Simulation summary

When a (11-20)-oriented ordered Hf0.5Zr0.5Cu3 surface [R-3] (11.1 Å film) is calculated with HSE06, the theoretical electronic band gap is 0.00 eV. We ran r2SCAN+D3(BJ) on a (10-10)-oriented MgSc3In2 surface [P-3m1] (4.3 Å film) and found that its surface formation energy is 1.46 J m⁻². We ran optB88-vdW on a neutral Ru vacancy (next to 1 Al and 7 Ti) in Ti5Ru6Al [Immm] (24-atom cell, from the pure elements) (remark: doubtful: it includes the strain energy of another functional's geometry) and found that its formation energy E_f is 2.78 eV. When a (100)-oriented ordered FrBr0.8I0.2 surface [Immm] (10.5 Å film) is calculated with HSE06, the theoretical minimum vertical band gap is 4.150 eV. We ran r2SCAN on a (10-10)-oriented Ca2SnTe3 surface [P-3m1] (11.6 Å film) and found that its electron affinity χ is 2.67 eV. When Ba2Ta5Nb3O12 [Fmmm] is calculated with TM, the DOS within ~0.4 eV of E_F is 0.223 states/eV per atom. We ran r2SCAN on In3Ga3As2Sb4 [C222] and found that its theoretical electronic band gap is 0.00 eV. When silicon carbide [P42/mnm] is calculated with PBEsol, the CBM effective mass is 0.36 m_0. Measurements on SiC (α, P63mc) find an electron mass of 0.6 m_e (averaged effective mass). We ran PBEsol on a film, in (110) orientation, of holmium orthophosphate (about 10 Å thick, with Se for the outermost O) and found that its theoretical electronic band gap is 0.00 eV. When a neutral V_S center (next to 2 Sn and 1 Ti) in WTiSn2S8 [C2/m] (24-atom cell, from the pure elements) is calculated with PET-OMat-S (machine-learned potential), the formation energy E_f is 0.33 eV. When Fe2Ga3 [P-3m1] is calculated with PBEsol, the shear sound speed (polycrystalline) is 2.870 km s⁻¹ and the Θ_D (elastic) is 393.7 K. We ran HSE12s on CuAl2-type Ta2Ni [I4/mcm] and found that its DOS within ~0.4 eV of E_F is 0.713 states/eV per atom. We ran optPBE-vdW on a (100)-oriented Nb5W2 surface [I4/mmm] (4.8 Å film) (remark: doubtful: it includes the strain energy of another functional's geometry) and found that its surface formation energy is 2.86 J m⁻². We ran r2SCAN on Lu4Te3S2O2 [C2] (remark: doubtful: the k-mesh, or the interpolation on it, may be too coarse) and found that its onset of the high-absorption region (α ≥ 10/μm) is 1.399 eV, its reflectance at 589 nm is 22.92 %, its 589 nm refractive index is 2.597 and its extinction coefficient k at 589 nm is 0.734. When a Cd_Nb center in δ′-niobium mononitride (1 in 18) is calculated with r2SCAN+SOC, the DOS within ~0.4 eV of E_F is 0.262 states/eV per atom. When Ba2HgO3 [C2/c] is calculated with PBEsol, the volume per atom is 19.0 Å³ per atom.